Calculated properties

When La2Rh4Pb3 (Cmce, no. 64) is calculated with r2SCAN+rVV10, the modulus of rigidity (G) is 32 GPa and the modulus of elasticity is 88 GPa.